crystal	symmetry	system	method	remark	result
Hf3MnFe8(01-18) surface	R3m	-	r2SCAN	-	E_surf 2.56 J/m^2
Nb3Ni3Ga2(010) surface	Cmcm	treated as non-magnetic	r2SCAN	-	E_surf 2.14 J/m^2
Ag4TeSe5	P-1	-	G0W0 with spin-orbit coupling	-	calculated electronic band gap 0.75 eV
SrMg11Cu	C2/m	-	r2SCAN	-	ΔE_f -0.03 eV/atom
Ba2AgAl7	P-4m2	-	r2SCAN	-	ΔE_f -0.27 eV/atom
Ga4V2O9	C2/m	-	r²SCAN+U	-	incompressibility 180 GPa
Y2Pd5Zn5	Pmmm	(001) surface, another cut	r2SCAN	-	E_surf 1.38 J/m^2
La2WO4(TeO3)2	C2/c	-	r²SCAN+rVV10	-	incompressibility 91 GPa
Ti3Mn2Rh	P-3m1	(21-32) surface	r2SCAN	-	E_surf 2.32 J/m^2
LaBi3Te6	R3m	-	HSE06	-	calculated electronic band gap 0.99 eV
Sc3SiS2	P-3m1	-	r2SCAN	-	net magnetization 0.00 μ_B/atom
monoclinic double perovskite Lu2NiMnO6	-	-	r²SCAN+U	-	cell volume per atom 10.5 Å^3/atom
ThTiSi3	P63/mmc	-	r2SCAN	-	ΔE_f -0.71 eV/atom
NaCdGeAs2	P-1	-	r2SCAN	-	D_calc 4.83 g/cm³; energy relative to competing phases 24 meV per atom; cohesive energy 2.66 eV/atom
NaV4O8	Cm	-	r²SCAN+U	-	incompressibility 100 GPa
MnCo2Ga4	R-3m	(01-15) surface	r2SCAN	-	work function φ 4.56 eV
CaZrNi2As2(10-13) surface	P63/mmc	treated as non-magnetic	r²SCAN+rVV10	-	work function φ 3.68 eV
BaTm2O4	Cmcm	-	r2SCAN	4f moments left out	net magnetization 0.00 μ_B/atom
Sc5SbTe5	Cm	-	r2SCAN	-	D_calc 5.32 g/cm³; energy relative to competing phases 4 meV per atom; cohesive energy 4.48 eV/atom; density of states at the Fermi energy 0.46 per eV per atom
Lu2Rh3Ge	R-3m	(20-25) surface	r2SCAN	-	work function φ 3.74 eV
DyTiSi(001) surface	P4/nmm	-	r2SCAN	-	work function φ 2.79 eV
PbHg7Zn24Se32	Cm	-	HSEsol	-	calculated band-gap energy (incl. SOC) 1.25 eV; D_calc 6.19 g/cm³; energy relative to competing phases 24 meV per atom
Lu3Sb5O12(111) surface	I-43m	-	r2SCAN	may be polar	E_surf 0.92 J/m^2
LiGdTe2(10-17) surface	R-3m	-	r2SCAN	-	E_surf 0.32 J/m^2
MgCd2S3(010) surface	Cmc21	-	r2SCAN	-	E_surf 0.49 J/m^2
Ta4N5(001) surface	I4/m	-	RPBE	-	DFT-RPBE adsorption energy E_ads of H -0.11 eV
RhPd	R-3m	(0001) surface	RPBE	-	DFT-RPBE adsorption energy E_ads of H -0.221 eV; E_ads of CO (RPBE) -1.20 eV; DFT-RPBE adsorption energy of atomic hydrogen minus that of CO 0.98 eV
CaZn7Sn8As16	I-4	-	r2SCAN	-	D_calc 5.27 g/cm³; energy relative to competing phases 40 meV per atom; cohesive energy 2.92 eV/atom
Ag6InSb	Pmm2	-	PBEsol	-	D_calc 10.09 g/cm³; energy relative to competing phases 9 meV per atom; density of states at the Fermi energy 0.27 per eV per atom
HfVO4	P2/c	elements: metals	HSE06	-	lowest E_f (antisite pair) 1.88 eV
LiZr3In4	P4/mmm	-	r²SCAN+rVV10	-	calculated electronic band gap 0.00 eV
MgSiTeO6	P-31c	(10-12) surface	r2SCAN	-	E_surf 1.20 J/m^2